DFT results

C absorbed interstitially below the stepped Rh(211) surface, C coverage of 1.4 atoms/nm², most favorable site at most 2.15 Å beneath the surface | rev-vdW-DF2 (remark: this method missed its lab check on pure metals) | absorption energy (μ_C = E(CH4) − 2 E(H2), gas-phase references, exothermic negative) 1.59 eV | energy relative to adsorbed C 0.69 eV
H incorporated interstitially just under the mixed Si–Ti termination of TiSi(210), axes b < c < a, 1.0 H atoms/nm², most stable site 2.15 to 4.3 Å deep | RPBE on rescaled rev-vdW-DF2 geometries (remark: the same calculation in rev-vdW-DF2 missed its lab check on pure metals) | dissolution energy of hydrogen (reference: 0.5 H2 gas, negative means exothermic) 0.28 eV | energy relative to adsorbed H 0.36 eV